First-principles data

- CaLa2Te3, film with its surfaces parallel to the (10-10) planes, ~12 Å slab cut parallel to {211} of the cubic parent structure, with Y occupying the outermost La sites: r²SCAN work function 3.55 eV
- MnAu3Cu4 (Pmma, no. 51): r2SCAN+rVV10 average DOS within approximately ±0.4 eV of the Fermi level 0.325 states/eV per atom, spin polarisation near the Fermi level -13.00 %, maximum atom-resolved spin moment 4.205 Bohr magnetons
- TiRuRhZn, (110) film, about 8 Å thick, with Ir for the outermost Rh: optB86b-vdW average DOS within approximately ±0.2 eV of the Fermi level 0.639 states/eV per atom
- (100)-oriented ordered CsCl0.75Br0.25 surface (I4/mmm, no. 139), 10.5 Å thick layer: r²SCAN specific surface energy 0.10 J/m2
- CaPt5Sb (P-1, no. 2), Vac_Pt (q = 0) center (12-fold site), pure-element reservoirs, 42-atom supercell: MACE-MPA-0 (machine-learned potential) E_form 0.61 eV
- Zr3O4 (Fmmm, no. 69): r2SCAN+rVV10 R at 589 nm 69.68 %, index of refraction at 589 nm 1.683, extinction coefficient at 589 nm 3.873, index of refraction at 193 nm 2.071, extinction coefficient at 193 nm 0.555
- AgPbI3 (Cmc21, no. 36), nanosheet, 1 monolayer: rev-vdW-DF2 valence band maximum below the vacuum level 6.30 eV
- LaZr2NiN4 (Cmcm, no. 63), Zn_Ni center, on 1 of 4 sublattice sites: PBEsol energy of substitution 0.11 eV
- Rh5Co7 (P3m1, no. 156), Ag_Rh center (site 4 of 5), Ag doping level: 6.67%: r²SCAN average DOS within approximately ±0.4 eV of the Fermi level 0.873 states/eV per atom, spin polarisation near the Fermi level -38.08 %, net magnetic moment of the simulation cell (spin only) 48.67 Bohr magnetons, maximum atom-resolved spin moment 2.086 Bohr magnetons
- Sr (Im-3m, no. 229): WC average DOS within approximately ±0.2 eV of the Fermi level 0.840 states/eV per atom, ⟨v_F⟩ 3.486 10⁵ m/s
- andalusite (Al2SiO5), Te_Si center, on 1 of 4 sublattice sites: r²SCAN energy of substitution 8.30 eV
- Ti5Ta (P-62m, no. 189): PET-OMat-S (machine-learned potential) (remark: doubtful: the cell is unstable against strain in DFT) elastic stiffness c11 116.4 GPa, elastic stiffness c12 148.7 GPa, elastic stiffness c13 96.07 GPa, elastic stiffness c33 194.0 GPa, elastic stiffness c44 21.92 GPa
- Ba2PdAu3Zn4 (P-4m2, no. 115), Ga_Au center (4-fold site), on 1 of 12 sublattice sites: r²SCAN unit-cell edge length a 4.619 Å, unit-cell parameter c 10.38 Å, doped-site bond distance d_avg, averaged over the 4 nearest neighbours 2.547 Å, relative change in volume per atom -0.251 %
- TiCr3Te8 (R-3m, no. 166), nanosheet, 1 monolayer: HSE06 maximum atom-resolved spin moment 3.220 Bohr magnetons
- BaIrPdO6 (P312, no. 149): BEEF-vdW average DOS within approximately ±0.2 eV of the Fermi level 0.276 states/eV per atom, spin polarisation near the Fermi level 0.33 %, maximum atom-resolved spin moment 1.341 Bohr magnetons
- (100)-oriented Ca2IrPdZn surface (Imm2, no. 44), 6.2 Å thick layer: r²SCAN average nearest-neighbour interatomic distance 2.638 Å, separation of the film's two opposite outermost atomic planes 4.293 Å, shortest nearest-neighbor distance 2.450 Å